Relaxed structures from a DFT study of these cases:
- interstitial O in Al4Ca (I4/mmm)
- interstitial O next to a vacancy of Ca in Al4Ca (I4/mmm)
- interstitial O next to a vacancy of Al in Al4Ca (I4/mmm)

They can include metastable forms and reference structures, such as a clean host or a free molecule. Learned potentials proposed many of the starting structures, and made any amorphous part.

A periodic cell (Al144Ca36O), relaxed in r2SCAN:
181
Lattice="-12.993 0 11.2034 0 12.993 11.2034 0 12.993 -11.2034" pbc="T T T"
Al -2.173 12.998 -8.405
Al -4.334 12.982 -6.876
Ca -2.144 10.832 -5.606
Ca -2.155 15.158 -5.619
Al -4.287 12.991 -4.33
Al -0.026 6.504 -2.806
Al -2.132 8.652 -2.796
Al -4.352 10.827 -2.801
Al -0.026 10.832 -2.811
Al -6.444 12.989 -2.801
Al -2.13 12.997 -2.802
Al -4.351 15.158 -2.806
Al -0.037 15.158 -2.803
Al -2.13 17.32 -2.802
Al -0.026 19.485 -2.811
Al -2.193 6.476 -1.278
Al -6.522 10.82 -1.275
Al -2.189 10.825 -1.275
Al -6.545 15.158 -1.282
Al -2.202 15.158 -1.267
Al -2.189 19.492 -1.275
Ca -0.011 0.129 -0.038
Ca -0.011 4.202 -0.038
Ca -0.013 8.65 -0.001
Ca -4.332 8.661 -0.001
Ca -8.664 12.983 0
Ca -4.34 12.99 0.006
Ca -0.015 12.991 0.008
Ca -4.34 17.327 0.006
Ca -0.015 17.326 0.008
Ca -0.013 21.667 -0.001
Al -2.212 2.165 1.265
Al -6.495 6.519 1.272
Al -2.152 6.481 1.267
Al -10.835 10.846 1.267
Al -6.495 10.825 1.272
Al -2.159 10.827 1.275
Al -10.672 15.158 1.327
Al -6.488 15.158 1.271
Al -2.156 15.158 1.284
Al -6.495 19.492 1.272
Al -2.159 19.49 1.275
Al -2.152 23.836 1.267
Al -12.958 15.158 2.742
Al -4.339 2.165 2.817
Al -6.492 4.344 2.786
Al -2.173 4.326 2.798
Al -8.661 6.516 2.788
Al -4.32 6.502 2.795
Al -10.827 8.677 2.795
Al -6.493 8.672 2.809
Al -2.159 8.654 2.793
Al -12.987 10.838 2.801
Al -8.663 10.828 2.797
Al -4.327 10.824 2.796
Al 0.001 10.833 2.811
Al -10.801 12.984 2.823
Al -6.498 12.992 2.799
Al -2.161 12.99 2.811
Al -4.325 15.158 2.801
Al -10.801 17.333 2.823
Al -6.498 17.325 2.799
Al -2.161 17.327 2.811
Al -8.663 19.489 2.797
Al -4.327 19.493 2.796
Al 0.001 19.484 2.811
Al -6.493 21.645 2.809
Al -2.159 21.663 2.793
Al -4.32 23.815 2.795
Al -8.587 15.158 2.882
Al -8.654 4.344 4.298
Al -4.334 4.342 4.328
Al -12.991 8.668 4.324
Al -8.663 8.669 4.328
Al -4.317 8.664 4.327
Al -12.99 13.015 4.313
Al -4.34 12.987 4.322
Al -12.99 17.302 4.313
Al -4.34 17.33 4.322
Al -8.663 21.648 4.328
Al -4.317 21.653 4.327
Al -8.643 12.965 4.357
Al -8.643 17.352 4.357
Ca -6.461 2.165 5.569
Ca -10.806 6.505 5.58
Ca -6.467 6.514 5.584
Ca -2.144 6.492 5.598
Ca -10.814 10.83 5.604
Ca -6.475 10.81 5.612
Ca -2.145 10.835 5.608
Ca -10.792 15.158 5.583
Ca -6.501 15.158 5.598
Ca -2.174 15.158 5.568
Ca -10.814 19.487 5.604
Ca -6.475 19.507 5.612
Ca -2.145 19.482 5.608
Ca -6.467 23.803 5.584
Al -8.561 4.344 6.828
Al -4.287 4.333 6.873
Al -8.637 8.645 6.877
Al -12.962 8.667 6.87
Al -4.289 8.661 6.876
Al -12.958 13.003 6.864
Al -8.623 12.972 6.896
Al -4.306 12.984 6.868
Al -12.958 17.314 6.864
Al -8.623 17.345 6.896
Al -4.306 17.333 6.868
Al -8.637 21.672 6.877
Al -4.289 21.656 6.876
Al -8.66 2.165 8.334
Al -0.28 15.158 8.332
Al -6.444 4.335 8.402
Al -10.677 4.354 8.355
Al -8.681 6.484 8.401
Al -4.352 6.497 8.403
Al -10.808 8.658 8.407
Al -6.465 8.661 8.396
Al -2.132 8.672 8.407
Al -8.699 10.802 8.415
Al -4.362 10.823 8.409
Al -0.026 10.82 8.397
Al -10.811 12.996 8.407
Al -6.475 12.996 8.419
Al -2.158 13.013 8.389
Al -8.735 15.158 8.395
Al -4.525 15.158 8.357
Al -10.811 17.321 8.407
Al -6.475 17.321 8.419
Al -2.158 17.304 8.389
Al -8.699 19.515 8.415
Al -4.362 19.494 8.409
Al -10.808 21.659 8.407
Al -6.465 21.656 8.396
Al -8.681 23.833 8.401
Al -10.764 2.165 9.94
Al -10.864 6.479 9.922
Al -6.522 6.504 9.928
Al -10.869 10.825 9.932
Al -6.535 10.816 9.93
Al -2.193 10.848 9.925
Al -10.883 15.158 9.937
Al -6.613 15.158 9.945
Al -2.469 15.158 9.908
Al -10.869 19.492 9.932
Al -6.535 19.501 9.93
Al -10.864 23.838 9.922
O -12.577 2.165 9.985
Ca -8.664 4.34 11.203
Ca -8.686 8.653 11.199
Ca -4.332 8.663 11.203
Ca -8.691 12.978 11.218
Ca -4.395 12.965 11.22
Ca -8.691 17.339 11.218
Ca -4.395 17.352 11.22
Ca -8.686 21.664 11.199
Al -10.835 6.478 12.47
Al -10.837 10.819 12.479
Al -6.495 10.805 12.476
Al -10.832 15.158 12.481
Al -6.503 15.158 12.485
Al -10.837 19.498 12.479
Al -12.987 6.486 14.005
Al -10.827 8.647 13.999
Al -8.661 10.808 13.991
Al -10.838 12.99 14.005
Al -6.492 12.98 13.99
Al -12.984 15.158 14.019
Al -8.666 15.158 14.003
Al -10.838 17.326 14.005
Al -12.991 8.656 15.527
Al -8.654 12.98 15.501
Al -12.987 12.998 15.553
Al -12.987 17.319 15.553
Ca -10.806 10.819 16.783
Ca -10.794 15.158 16.857
Al -8.561 12.98 18.032
Al -12.962 8.657 18.074
Al -12.911 13 18.11
Al -12.911 17.317 18.11
Al -10.677 12.97 19.558

A periodic cell (Al144Ca36O), relaxed in r2SCAN:
181
Lattice="-12.993 0 11.2034 0 12.993 11.2034 0 12.993 -11.2034" pbc="T T T"
Al -0.003 10.826 -8.392
Al -2.166 12.99 -8.399
Al -0.011 8.665 -6.866
Al -4.335 13.001 -6.874
Al -0.003 12.996 -6.872
Al -0.008 17.328 -6.874
Ca -2.174 10.836 -5.599
Ca -2.172 15.165 -5.597
Al -0.017 8.679 -4.323
Al -4.342 13.008 -4.327
Al -0.012 13.005 -4.327
Al -0.015 17.335 -4.327
Al -2.185 8.64 -2.802
Al -4.33 10.841 -2.802
Al -6.501 12.987 -2.791
Al -2.177 12.983 -2.801
Al -4.332 15.175 -2.805
Al -2.182 17.325 -2.805
Al -2.156 6.468 -1.279
Al -6.483 10.815 -1.263
Al -2.157 10.807 -1.281
Al -6.484 15.152 -1.263
Al -2.162 15.155 -1.287
Al -2.159 19.477 -1.263
Ca -8.629 8.629 0.045
Ca -4.322 8.647 -0.006
Ca -12.955 12.955 0.029
Ca -8.644 12.978 0.041
Ca -4.321 12.987 0
Ca 0.001 12.992 0
Ca -8.651 17.317 0.009
Ca -4.33 17.322 0.003
Ca -4.324 21.644 0.009
Al -2.154 2.154 1.265
Al -6.482 6.482 1.273
Al -2.16 6.481 1.267
Al -10.784 10.784 1.348
Al -6.482 10.816 1.283
Al -2.164 10.815 1.264
Al -10.826 15.155 1.273
Al -6.495 15.158 1.279
Al -2.182 15.175 1.254
Al -6.497 19.49 1.277
Al -2.165 19.488 1.279
Al -2.162 23.819 1.273
Al -4.319 2.167 2.797
Al -6.491 4.321 2.798
Al -2.167 4.319 2.797
Al -8.647 6.496 2.807
Al -4.321 6.491 2.798
Al -10.818 8.62 2.846
Al -6.496 8.647 2.807
Al -2.175 8.651 2.788
Al -8.62 10.818 2.846
Al -4.326 10.828 2.801
Al -0.006 10.837 2.795
Al -10.826 12.996 2.811
Al -6.509 12.989 2.799
Al -2.209 13.002 2.757
Al -12.99 15.159 2.804
Al -8.663 15.163 2.805
Al -4.337 15.174 2.799
Al -0.009 15.202 2.757
Al -10.838 17.322 2.801
Al -6.51 17.327 2.8
Al -2.181 17.33 2.799
Al -8.665 19.501 2.8
Al -4.334 19.503 2.8
Al -6.508 21.658 2.8
Al -2.17 21.656 2.805
Al -4.329 23.831 2.801
Al -8.656 4.336 4.326
Al -4.331 4.331 4.327
Al -4.336 8.656 4.326
Al -0.011 8.662 4.313
Al -8.665 13.004 4.338
Al -4.351 13.005 4.318
Al -0.055 13.048 4.27
Al -8.674 17.334 4.327
Al -4.351 17.344 4.325
Al -0.012 17.344 4.318
Al -8.676 21.669 4.329
Al -4.341 21.667 4.327
Al -8.649 8.649 4.353
Ca -2.227 10.83 5.542
Ca -2.219 15.212 5.548
Ca -6.492 2.179 5.595
Ca -10.828 6.51 5.607
Ca -6.497 6.497 5.613
Ca -2.179 6.492 5.595
Ca -10.828 10.828 5.602
Ca -6.51 10.828 5.607
Ca -10.836 15.167 5.605
Ca -6.514 15.177 5.602
Ca -10.838 19.494 5.594
Ca -6.516 19.509 5.602
Ca -2.184 19.507 5.602
Ca -6.501 23.831 5.594
Al -0.137 13.13 6.799
Al -8.673 4.331 6.877
Al -4.348 4.348 6.874
Al -0.04 8.647 6.856
Al -8.665 8.665 6.893
Al -4.331 8.673 6.877
Al -8.679 13.01 6.881
Al -4.373 13.012 6.864
Al -8.679 17.347 6.875
Al -4.354 17.347 6.871
Al -0.019 17.366 6.864
Al -8.7 21.693 6.88
Al -4.354 21.672 6.875
Al -8.643 2.168 8.412
Al -10.845 4.294 8.399
Al -6.508 4.319 8.407
Al -12.984 6.516 8.405
Al -8.643 6.492 8.406
Al -4.319 6.508 8.407
Al -10.84 8.638 8.405
Al -6.492 8.643 8.406
Al -2.168 8.643 8.412
Al -12.981 10.84 8.404
Al -8.638 10.84 8.405
Al -4.294 10.845 8.399
Al -10.84 12.981 8.404
Al -6.516 12.984 8.405
Al -2.208 12.954 8.386
Al -12.983 15.17 8.403
Al -8.64 15.178 8.401
Al -4.308 15.173 8.391
Al -10.841 17.323 8.401
Al -6.509 17.319 8.399
Al -2.18 17.301 8.391
Al -12.987 19.494 8.412
Al -8.66 19.515 8.401
Al -4.326 19.502 8.399
Al -10.862 21.631 8.421
Al -6.522 21.653 8.401
Al -8.638 23.855 8.421
Al -10.812 2.1 9.921
Al -10.813 6.462 9.924
Al -6.48 6.48 9.934
Al -10.809 10.809 9.929
Al -6.462 10.813 9.924
Al -2.1 10.812 9.921
Al -6.468 15.149 9.925
Al -2.13 15.123 9.919
Al -10.807 15.15 9.923
Al -10.815 19.476 9.94
Al -6.487 19.48 9.926
Al -10.755 23.748 10.04
Ca -12.98 4.313 11.197
Ca -12.986 8.649 11.197
Ca -8.653 8.653 11.194
Ca -8.649 12.986 11.197
Ca -4.313 12.98 11.197
Ca -12.987 17.314 11.203
Ca -8.647 17.315 11.198
Ca -4.314 17.307 11.193
Ca -12.978 21.637 11.244
Al -10.822 6.488 12.47
Al -10.826 10.826 12.477
Al -6.488 10.822 12.47
Al -10.815 15.157 12.468
Al -6.481 15.153 12.47
Al -10.816 19.475 12.487
Al -12.989 6.493 13.993
Al -10.834 8.655 13.995
Al -8.655 10.834 13.995
Al -10.837 12.999 13.998
Al -6.493 12.989 13.993
Al -8.651 15.168 13.992
Al -10.828 17.319 14.005
Al -12.989 19.502 14.002
Al -8.662 13.004 15.517
Ca -10.83 15.22 16.745
Ca -10.861 10.861 16.765
Al -8.647 13.033 18.06
O -11.921 11.921 18.625
Al -12.911 10.718 19.645
Al -10.718 12.911 19.645
Al -12.954 15.201 19.589

A periodic cell (Al144Ca35O), relaxed in r2SCAN:
180
Lattice="-12.993 0 11.2034 0 12.993 11.2034 0 12.993 -11.2034" pbc="T T T"
Al -0.008 10.841 -8.353
Al -2.141 12.993 -8.37
Al -0.008 15.145 -8.353
Al -0.011 8.666 -6.851
Al -4.316 12.993 -6.871
Al -0.011 17.32 -6.851
Al 0 12.993 -6.818
Ca -2.163 10.824 -5.567
Ca -2.163 15.162 -5.567
Al -0.002 8.648 -4.308
Al -4.326 12.993 -4.325
Al -0.002 17.338 -4.308
Al -2.177 8.642 -2.79
Al -4.36 10.828 -2.791
Al -0.003 10.818 -2.785
Al -6.481 12.993 -2.796
Al -2.173 12.993 -2.785
Al -4.36 15.158 -2.791
Al -0.003 15.168 -2.785
Al -2.177 17.344 -2.79
Al -2.162 6.47 -1.272
Al -6.547 10.832 -1.279
Al -2.185 10.816 -1.275
O -10.694 12.993 -1.317
Al -6.547 15.154 -1.279
Al -2.185 15.17 -1.275
Al -2.162 19.516 -1.272
Ca -4.308 4.314 -0.004
Ca -4.336 8.655 -0.007
Ca -4.341 12.993 0
Ca -0.006 12.993 0.003
Ca -4.336 17.331 -0.007
Ca -8.674 12.993 0.083
Al -2.111 2.116 1.267
Al -6.498 6.506 1.272
Al -2.158 6.468 1.273
Al -10.856 10.82 1.33
Al -6.51 10.826 1.274
Al -2.176 10.812 1.268
Al -10.856 15.166 1.33
Al -6.51 15.16 1.274
Al -2.176 15.174 1.268
Al -6.498 19.48 1.272
Al -2.158 19.518 1.273
Al -2.111 23.87 1.267
Al -4.293 2.172 2.797
Al -6.483 4.339 2.799
Al -2.167 4.297 2.801
Al -8.664 6.511 2.798
Al -4.327 6.485 2.797
Al -2.169 8.643 2.792
Al -10.822 8.658 2.834
Al -6.508 8.665 2.806
Al -8.664 10.813 2.827
Al -4.341 10.82 2.796
Al 0 10.806 2.777
Al -10.847 12.993 2.838
Al -6.511 12.993 2.805
Al -2.191 12.993 2.768
Al -8.664 15.172 2.827
Al -4.341 15.166 2.796
Al 0 15.18 2.777
Al -10.822 17.328 2.834
Al -6.508 17.32 2.806
Al -2.169 17.343 2.792
Al -8.664 19.475 2.798
Al -4.327 19.501 2.797
Al -6.483 21.647 2.799
Al -2.167 21.689 2.801
Al -4.293 23.814 2.797
Al -8.661 4.342 4.314
Al -4.325 4.332 4.34
Al -4.336 8.651 4.323
Al -8.669 12.993 4.345
Al -4.344 12.993 4.315
Al -0.016 12.993 4.266
Al -4.336 17.335 4.323
Al -8.661 21.644 4.314
Al -4.325 21.654 4.34
Al -8.653 8.654 4.356
Al -8.653 17.332 4.356
Ca -6.48 2.183 5.579
Ca -10.828 6.511 5.607
Ca -6.494 6.491 5.61
Ca -2.166 6.5 5.607
Ca -10.824 10.827 5.619
Ca -6.494 10.821 5.613
Ca -2.173 10.816 5.56
Ca -10.824 15.159 5.619
Ca -6.494 15.165 5.613
Ca -2.173 15.17 5.56
Ca -10.828 19.475 5.607
Ca -6.494 19.495 5.61
Ca -2.166 19.485 5.607
Ca -6.48 23.803 5.579
Al -0.054 12.993 6.794
Al -8.692 4.332 6.86
Al -4.344 4.336 6.887
Al -8.649 8.654 6.897
Al -4.315 8.662 6.869
Al -12.987 12.993 6.914
Al -8.644 12.993 6.888
Al -4.329 12.993 6.86
Al -8.649 17.332 6.897
Al -4.315 17.324 6.869
Al -4.344 21.65 6.887
Al -8.692 21.654 6.86
Al -8.73 2.197 8.38
Al -10.829 4.212 8.448
Al -6.523 4.325 8.401
Al -12.989 6.476 8.403
Al -8.67 6.482 8.405
Al -4.331 6.507 8.412
Al -10.822 8.639 8.415
Al -6.472 8.654 8.407
Al -2.153 8.695 8.405
Al -8.65 10.827 8.413
Al -4.297 10.826 8.404
Al -10.809 12.993 8.416
Al -6.475 12.993 8.409
Al -2.167 12.993 8.365
Al -8.65 15.158 8.413
Al -4.297 15.16 8.404
Al -10.822 17.347 8.415
Al -6.472 17.332 8.407
Al -2.153 17.291 8.405
Al -12.989 19.509 8.403
Al -8.67 19.504 8.405
Al -4.331 19.479 8.412
Al -6.523 21.661 8.401
Al -10.829 21.774 8.448
Al -8.73 23.789 8.38
Al -10.83 6.436 9.92
Al -6.502 6.487 9.932
Al -10.822 10.815 9.93
Al -6.472 10.822 9.928
Al -2.106 10.879 9.926
Al -2.106 15.106 9.926
Al -10.822 15.171 9.93
Al -6.472 15.164 9.928
Al -10.83 19.55 9.92
Al -6.502 19.499 9.932
Al -10.924 1.882 9.99
Al -10.924 24.104 9.99
Ca -12.975 4.281 11.192
Ca -8.711 4.271 11.189
Ca -12.99 8.65 11.203
Ca -8.66 8.652 11.202
Ca -4.308 8.679 11.199
Ca -8.646 12.993 11.206
Ca -4.312 12.993 11.202
Ca -12.99 17.336 11.203
Ca -8.66 17.334 11.202
Ca -12.975 21.705 11.192
Ca -8.711 21.715 11.189
Al -10.826 6.475 12.469
Al -10.816 10.822 12.473
Al -6.466 10.818 12.473
Al -10.816 15.164 12.473
Al -6.466 15.168 12.473
Al -10.826 19.511 12.469
Al -12.987 6.475 14.003
Al -10.823 8.647 13.987
Al -8.642 10.814 13.987
Al -10.813 12.993 13.99
Al -6.462 12.993 13.982
Al -8.642 15.172 13.987
Al -10.823 17.339 13.987
Al -12.987 19.511 14.003
Al -12.988 8.647 15.516
Al -8.628 12.993 15.494
Al -12.988 17.339 15.516
Ca -10.82 10.842 16.764
Ca -10.82 15.144 16.764
Al -8.579 12.993 18.032
Al -12.965 8.669 18.065
Al -12.965 17.317 18.065
Al -10.816 12.993 19.256
Al -12.977 10.828 19.547
Al -12.977 15.158 19.547

A periodic cell (Al144Ca35O), relaxed in r2SCAN:
180
Lattice="-12.993 0 11.2034 0 12.993 11.2034 0 12.993 -11.2034" pbc="T T T"
Al -0.03 10.84 -8.378
Al -2.134 13.008 -8.379
Al -0.279 15.172 -8.296
Al -4.291 12.995 -6.866
Ca -2.148 10.842 -5.594
Ca -2.176 15.173 -5.554
Al -0.003 8.653 -4.32
Al -4.354 12.993 -4.319
Al -0.004 17.344 -4.328
Al -2.168 8.644 -2.791
Al -4.337 10.827 -2.793
Al -6.517 12.99 -2.801
Al -2.175 12.989 -2.803
Al -4.339 15.162 -2.794
Al -2.176 17.336 -2.799
Al -0.003 19.508 -2.799
Al -2.163 6.462 -1.276
Al -6.511 10.823 -1.273
Al -2.166 10.818 -1.277
Al -6.507 15.152 -1.267
Al -2.164 15.16 -1.281
Al -2.167 19.504 -1.272
Ca -0.023 4.232 -0.028
Ca -0.017 8.634 -0.001
Ca -4.342 8.654 0.001
Ca -8.686 12.97 -0.011
Ca -4.352 12.986 -0.005
Ca -0.018 12.984 -0.007
Ca -4.351 17.323 -0.004
Ca -0.02 17.328 -0.007
Ca -0.019 21.672 0.001
Al -10.851 15.073 1.22
Al -2.412 2.132 1.297
Al -6.538 6.495 1.271
Al -2.205 6.452 1.274
Al -6.547 10.813 1.274
Al -2.203 10.809 1.271
Al -10.91 10.863 1.269
Al -6.587 15.148 1.288
Al -2.218 15.156 1.267
Al -6.534 19.49 1.275
Al -2.2 19.502 1.277
Al -2.165 23.865 1.274
Al -4.499 2.177 2.838
Al -6.475 4.317 2.784
Al -2.186 4.292 2.832
Al -8.702 6.536 2.79
Al -4.368 6.492 2.795
Al -0.038 6.494 2.799
Al -2.138 8.632 2.788
Al -10.806 8.682 2.795
Al -6.478 8.654 2.801
Al -8.717 10.845 2.795
Al -4.371 10.829 2.792
Al -0.034 10.821 2.797
Al -10.72 12.964 2.849
Al -6.461 12.98 2.801
Al -2.142 12.987 2.789
Al -8.736 15.196 2.846
Al -4.378 15.164 2.795
Al -0.045 15.174 2.792
Al -6.456 17.323 2.801
Al -2.135 17.324 2.795
Al -8.688 19.471 2.81
Al -4.362 19.501 2.802
Al -0.033 19.504 2.808
Al -6.458 21.652 2.804
Al -2.143 21.682 2.797
Al -4.341 23.817 2.794
Al -10.664 17.324 2.871
Al -8.626 4.361 4.299
Al -12.965 8.673 4.337
Al -8.639 8.691 4.333
Al -4.299 8.663 4.316
Al -12.914 13.015 4.331
Al -4.297 12.996 4.32
Al -12.916 17.334 4.328
Al -4.291 17.331 4.321
Al -8.629 21.64 4.32
Al -4.293 21.662 4.337
Al -4.322 4.343 4.352
Al -8.59 13.008 4.36
Al -8.552 17.35 4.395
Ca -6.506 2.166 5.601
Ca -10.819 6.499 5.596
Ca -6.484 6.518 5.589
Ca -2.157 6.497 5.604
Ca -10.812 10.827 5.634
Ca -6.477 10.822 5.611
Ca -2.15 10.831 5.58
Ca -10.804 15.18 5.574
Ca -6.465 15.16 5.631
Ca -2.156 15.159 5.592
Ca -10.8 19.506 5.637
Ca -6.461 19.511 5.625
Ca -2.15 19.489 5.606
Ca -6.477 23.809 5.589
Al -8.653 4.358 6.836
Al -0.004 13.006 6.842
Al -4.357 4.344 6.893
Al -8.663 8.658 6.879
Al -4.327 8.665 6.863
Al -0.005 8.675 6.869
Al -12.99 13.005 6.878
Al -8.657 12.987 6.898
Al -4.33 12.985 6.865
Al -8.648 17.343 6.92
Al -4.333 17.328 6.865
Al -0.008 17.295 6.884
Al -8.663 21.664 6.865
Al -4.328 21.659 6.882
Al -8.607 2.169 8.32
Al -10.804 4.316 8.378
Al -6.518 4.326 8.408
Al -12.989 6.478 8.399
Al -8.664 6.49 8.401
Al -4.332 6.514 8.408
Al -10.829 8.639 8.409
Al -6.491 8.653 8.395
Al -2.174 8.688 8.408
Al -12.991 10.828 8.4
Al -8.654 10.814 8.415
Al -4.301 10.819 8.406
Al 0.001 10.848 8.375
Al -10.832 12.988 8.412
Al -6.487 12.976 8.408
Al -2.161 12.986 8.375
Al -12.986 15.172 8.399
Al -8.653 15.158 8.411
Al -4.301 15.16 8.393
Al -10.838 17.335 8.411
Al -6.479 17.328 8.42
Al -2.185 17.276 8.413
Al -8.661 19.52 8.419
Al -4.324 19.485 8.401
Al -10.826 21.682 8.403
Al -6.505 21.661 8.398
Al -8.684 23.815 8.404
Al -10.717 2.119 9.858
Al -10.83 6.464 9.931
Al -6.5 6.496 9.932
Al -10.83 10.81 9.929
Al -6.482 10.807 9.928
Al -2.12 10.87 9.937
Al -6.48 15.148 9.92
Al -10.826 15.16 9.928
Al -10.835 19.51 9.931
Al -6.492 19.503 9.932
Al -10.87 23.859 9.93
Al -2.151 15.091 9.951
Ca -8.685 4.309 11.196
Ca -8.684 8.646 11.209
Ca -4.324 8.676 11.205
Ca -8.688 12.974 11.191
Ca -4.374 12.964 11.193
Ca -8.689 17.333 11.188
Ca -4.368 17.314 11.189
Ca -8.7 21.671 11.207
O -12.575 2.472 12.52
Al -10.865 6.432 12.483
Al -10.869 10.8 12.475
Al -6.521 10.815 12.475
Al -6.598 15.149 12.46
Al -10.884 15.153 12.47
Al -10.873 19.5 12.477
Al -10.803 8.624 13.994
Al -8.69 10.803 13.985
Al -10.8 12.983 13.987
Al -6.459 12.994 13.991
Al -8.729 15.166 14.004
Al -10.814 17.322 13.994
Al -12.963 8.658 15.526
Al -12.958 13.004 15.509
Al -8.616 12.977 15.501
Al -12.961 17.332 15.536
Ca -10.816 10.828 16.778
Ca -10.801 15.16 16.802
Al -8.657 12.965 18.04
Al -10.824 12.97 19.552
Al -12.965 15.128 19.633

A periodic cell (Al144Ca35O), relaxed in r2SCAN:
180
Lattice="-12.993 0 11.2034 0 12.993 11.2034 0 12.993 -11.2034" pbc="T T T"
Al -0.009 10.841 -8.369
Al -2.151 13.013 -8.384
Al -0.02 15.144 -8.384
Al -4.316 12.987 -6.863
Al -0.002 12.995 -6.834
Ca -2.16 10.82 -5.579
Ca -2.167 15.16 -5.581
Al -4.332 12.974 -4.316
Al -0.031 6.457 -2.795
Al -2.165 8.695 -2.799
Al -4.358 10.806 -2.792
Al -0.017 10.799 -2.79
Al -6.507 13.009 -2.798
Al -2.165 13.014 -2.791
Al -4.351 15.15 -2.793
Al -0.021 15.158 -2.791
Al -2.157 17.344 -2.793
Al -0.016 19.5 -2.798
Al -2.191 6.565 -1.25
Al -6.536 10.847 -1.272
Al -2.191 10.853 -1.271
Al -6.52 15.174 -1.272
Al -2.187 15.18 -1.266
Al -2.181 19.513 -1.272
Ca -4.369 4.369 0.05
Ca -8.698 8.698 0.007
Ca -4.36 8.684 0.007
Ca -0.001 8.674 -0.002
Ca -8.68 13.002 0.011
Ca -4.348 13.005 0.002
Ca -0.001 12.994 0.014
Ca -4.342 17.335 -0.001
Ca -0.012 17.341 0.002
Ca -0.009 21.673 0.011
Ca -0.009 4.38 0.053
Al -2.179 2.179 1.3
Al -6.518 6.518 1.277
Al -2.181 6.502 1.292
Al -6.526 10.843 1.278
Al -2.188 10.825 1.269
Al -10.884 10.884 1.273
Al -10.877 15.126 1.279
Al -6.521 15.166 1.276
Al -2.176 15.169 1.276
Al -6.499 19.492 1.272
Al -2.173 19.514 1.276
Al -2.133 23.87 1.279
Al -4.339 2.185 2.834
Al -2.185 4.339 2.834
Al -6.496 4.351 2.807
Al -8.679 6.512 2.805
Al -4.351 6.496 2.807
Al -0.001 6.473 2.798
Al -10.826 8.701 2.803
Al -6.512 8.679 2.805
Al -2.167 8.664 2.802
Al -8.701 10.826 2.803
Al -4.351 10.833 2.799
Al -10.841 13.002 2.835
Al -6.508 13.005 2.807
Al -2.184 12.993 2.786
Al -8.692 15.158 2.807
Al -4.346 15.157 2.795
Al 0 15.177 2.786
Al -10.817 17.305 2.805
Al -6.498 17.327 2.804
Al -2.164 17.339 2.795
Al -8.661 19.468 2.799
Al -4.334 19.491 2.804
Al -0.012 19.501 2.807
Al -6.475 21.654 2.799
Al -2.165 21.685 2.807
Al -4.312 23.81 2.805
Al -8.66 4.339 4.319
Al -12.989 8.666 4.343
Al -8.665 8.665 4.34
Al -4.339 8.66 4.319
Al -8.666 12.989 4.343
Al -4.338 12.997 4.334
Al -12.987 17.309 4.34
Al -8.654 17.317 4.341
Al -4.327 17.32 4.326
Al -0.004 17.331 4.334
Al -8.64 21.633 4.317
Al -4.324 21.647 4.341
Al -4.347 4.347 4.358
Ca -2.145 10.814 5.537
Ca -2.122 15.115 5.543
Ca -6.488 2.162 5.6
Ca -10.822 6.486 5.607
Ca -6.496 6.496 5.605
Ca -2.162 6.488 5.6
Ca -10.821 10.821 5.632
Ca -6.486 10.822 5.607
Ca -10.82 15.153 5.625
Ca -6.488 15.15 5.599
Ca -10.814 19.479 5.603
Ca -6.483 19.476 5.609
Ca -2.157 19.481 5.599
Ca -6.486 23.807 5.603
Al -8.653 4.323 6.858
Al -4.331 4.331 6.897
Al -12.983 8.624 6.889
Al -8.642 8.642 6.882
Al -4.323 8.653 6.858
Al -12.977 12.977 6.905
Al -8.624 12.983 6.889
Al -4.249 12.995 6.896
Al -0.002 17.242 6.896
Al -12.974 17.325 6.887
Al -8.634 17.323 6.885
Al -4.306 17.299 6.87
Al -8.653 21.646 6.866
Al -4.33 21.627 6.885
Al -2.038 12.845 8.313
Al -8.683 2.162 8.392
Al -10.807 4.302 8.399
Al -6.507 4.347 8.408
Al -8.679 6.474 8.4
Al -4.347 6.507 8.408
Al -10.81 8.647 8.406
Al -6.474 8.679 8.4
Al -2.162 8.683 8.392
Al -8.647 10.81 8.406
Al -4.302 10.807 8.399
Al -0.016 10.809 8.364
Al -10.799 13.01 8.414
Al -6.457 13.024 8.409
Al -8.695 15.158 8.405
Al -4.426 15.152 8.42
Al -6.474 17.337 8.414
Al -10.806 17.351 8.412
Al -2.159 17.419 8.42
Al -8.678 19.496 8.406
Al -4.344 19.467 8.414
Al -10.819 21.702 8.404
Al -6.503 21.671 8.406
Al -8.709 23.812 8.404
O -1.188 14.181 9.18
Al -10.836 2.156 9.948
Al -10.846 6.479 9.925
Al -6.516 6.516 9.93
Al -10.826 10.826 9.911
Al -6.479 10.846 9.925
Al -2.156 10.836 9.948
Al -10.853 15.184 9.932
Al -10.847 19.529 9.931
Al -6.52 19.513 9.935
Al -10.896 23.889 9.933
Al -6.565 15.184 9.953
Al -2.31 15.303 9.975
Ca -8.676 4.326 11.21
Ca -8.66 8.66 11.187
Ca -4.326 8.676 11.21
Ca -8.674 12.994 11.202
Ca -8.684 17.352 11.21
Ca -4.38 13.002 11.257
Al -10.805 10.805 12.449
Al -10.825 6.483 12.475
Al -6.483 10.825 12.475
Al -10.825 15.181 12.472
Al -6.502 15.174 12.495
Al -10.843 19.519 12.482
Al -12.982 10.766 13.943
Al -10.766 12.982 13.943
Al -10.809 8.647 13.989
Al -8.647 10.809 13.989
Al -6.473 12.994 14.001
Al -8.664 15.16 14.006
Al -10.833 17.344 14.002
Al -12.942 12.942 15.414
Al -12.98 8.634 15.513
Al -8.634 12.98 15.513
Ca -10.783 10.783 16.728
Ca -10.814 15.138 16.74
Al -12.88 12.88 17.91
Al -12.978 8.651 18.059
Al -8.651 12.978 18.059
Al -12.845 15.031 19.516
Al -10.809 13.009 19.567
